Calculated properties

## L11 NiCu
r²SCAN results
remark: the magnetic order is undecided
largest atomic moment: 0.45 μB
magnetisation: 0.00 T
size of the spin polarisation at Fermi level: 0.0 %
lead of parallel spins over the best other order: -3 meV per magnetic atom

## Hf$_2$Ti$_3$Nb$_3$Ge$_2$ (I-4m2, #119)
r²SCAN results
magnetic moment: 0.04 μB/atom

## CuCrSe$_2$ (R3m, #160)
HSE06 results
calculated band gap: 0.93 eV

## orthorhombic SmAlO$_3$
HSE06 results
remark: 4f moments left out
magnetic moment: 0.00 μB/atom

## Mn$_2$Be$_3$Si (R-3m, #166)
r²SCAN results
largest atomic moment: 2.75 μB
magnetisation: 1.00 T
size of the spin polarisation at Fermi level: 13 %
lead of parallel spins over the best other order: 31 meV per magnetic atom

## HfFe2Pd5 (P4/mmm)
r²SCAN results
largest atomic moment: 3.38 μB
magnetisation: 0.71 T
size of the spin polarisation at Fermi level: 76 %
lead of parallel spins over the best other order: 13 meV per magnetic atom

## KYF4 (Cmcm)
r²SCAN results
formation energy: -3.94 eV/atom

## Ir$_3$Be$_5$ (Cmmm, #65)
PBE results
density: 12.44 g/cm³
energy above competing phases: -23 meV/atom
cohesive energy: 5.61 eV/atom
states at Fermi level: 0.13 per eV per atom

## MgNiSi (Pnma)
r²SCAN results
volume: 14.1 Å³/atom

## Ba$_7$O$_2$H$_7$Cl$_3$ (R3m, #160), gap: HSE06, wavelength: 589, thickness: 500
r²SCAN+rVV10 results
calculated Kane energy of the transition across the least direct gap: 0.01 eV

## Ba$_2$MoO$_4$ (I4/mmm, #139)
r²SCAN+U results
magnetic moment: 0.00 μB/atom

## PdTiS2 (R-3m)
r²SCAN results
magnetic moment: 0.00 μB/atom